Simulation summary

compound  system  theory  remark  molecular adsorption energy (negative if bound) [eV]
amorphous SiO₂ carrying chemisorbed O-Ru(EtCp)* (from Ru(EtCp)(NC4H4) + O-H*, pyrrole eliminated), 4.1 OH per nm²  H2 adsorbed, 1.45 nm² cell  rev-vdW-DF2//r²SCAN+rVV10  not checked against measurements; one patch of a glass that a learned potential made; the precursor's own reaction is doubtful; the slab has a lower form  -0.36
bare Ru(0001) surface  (tert-butylimido)tris(dimethylamido)tantalum adsorbed on a full inhibitor layer of butanethiol (bound by BuSH → C4H9S* + ½ H2; 5.7 per nm²), 1.57 nm² cell  optB88-vdW//r²SCAN+rVV10  not checked against measurements  -0.98
Si(110), with one H on each top Si atom  RuO4 adsorbed, 1.25 nm² cell  HSE06-D3(BJ)//r²SCAN+rVV10  not checked against measurements; a lower, reacted state exists; an electron probably moves on adsorption  -0.36
bare W(110) surface  (cyclopentadienyl)tris(dimethylamido)hafnium adsorbed on a full inhibitor layer of butanethiol (bound by BuSH → C4H9S* + ½ H2; 6.1 per nm²), 1.48 nm² cell  r²SCAN+rVV10  not checked against measurements  -0.54
β-Si3N4(0001) with 6.0 OH and 6.0 NH per nm², carrying the product of O-H* + Mo(MeCp)(CO)2(NO) → O-Mo(CO)2(NO)* + MeCpH  H2 adsorbed, 1.50 nm² cell  ωB97M-V//r²SCAN+rVV10  not checked against measurements; the precursor's own reaction is doubtful; the slab has a lower form  -0.33
HfO₂ (amorphous, 6.7 surface F per nm²)  tetrakis(ethylmethylamido)hafnium adsorbed, 1.19 nm² cell  ωB97M-V//r²SCAN+rVV10  not checked against measurements; crowded by its periodic images; one patch of a glass that a learned potential made; the slab has a lower form  -3.03
TiN(100) (clean surface)  MoO2Cl2 adsorbed on a full inhibitor layer of butanoic acid (bound by nPrCOOH → C4H7O2* + ½ H2; 5.6 per nm²), 1.78 nm² cell  rev-vdW-DF2//r²SCAN+rVV10  not checked against measurements; the adsorbed precursor is ionized, so this holds only at about one per cell  -0.60
bare Cu(111) surface  H2O adsorbed on a full inhibitor layer of diethyl sulfide (bound by Et2S → C4H9S* + ½ H2; 2.7 per nm²), 1.48 nm² cell  r²SCAN+rVV10  this method missed its lab check on layers' densities and losses  -0.43